PBEsol run on B19 VPt(001) surface, d_slab = 9.5 Å finished: surface energy σ = 2.35 J/m²